DFT results

According to GGA-PBE, the (010) surface of TiTa [Cmmm] (4.6 Å film) has a surface energy of 2.06 J/m2.
At the GGA-PBE level, the orthorhombic NiPtSi₂(100) surface [Pmn2₁] (slab thickness = 3.5 Å) shows a surface energy of 1.53 J/m2.
At the RPBE level, the rhombohedral LaCsNF(112̄0) surface [R3m] (slab thickness = 3.9 Å) shows a surface energy of 0.36 J/m2.
According to GGA-PBE, the orthorhombic VHfSi₄(010) surface [Amm2] (slab thickness = 8.9 Å) has a surface energy of 1.64 J/m2.
According to MACE-MPA-0 (machine-learned potential), the Cu3Au-type Cu₃Pd(111) surface (slab thickness = 10.6 Å) has a surface energy of 1.28 J/m2.
According to GGA-PBEsol, the trigonal ordered HgS₀.₅Se₀.₅(112̄0) surface [P3m1] (slab thickness = 6.4 Å) has a surface energy of 0.19 J/m2.
At the GGA-PBE level, the monoclinic Ru₂Sb₂TeS(001) surface [P2₁] (slab thickness = 12.0 Å) shows a surface energy of 1.41 J/m2.
According to GGA-PBEsol, the Cu3Au-type MnNi₃(111) surface (slab thickness = 6.1 Å) has a surface energy of 2.45 J/m2.
At the PET-OMAD-S (machine-learned potential) level, the (110) surface of chalcopyrite AgGaS2 [I-42d] (6.1 Å film) shows a surface energy of 0.42 J/m2.
According to PET-OMAD-S (machine-learned potential), the orthorhombic CdAs(010) surface [Pbca] (slab thickness = 7.8 Å) has a surface energy of 0.52 J/m2.
At the revPBE level, the monoclinic Mo₂WNb₂(100) surface [C2/m] (slab thickness = 13.0 Å) (remark: doubtful: it includes the strain energy of another functional's geometry) shows a surface energy of 2.66 J/m2.
At the GGA-PBE level, the tetragonal NiPdCo(100) surface [I4mm] (slab thickness = 5.3 Å) shows a surface energy of 1.87 J/m2.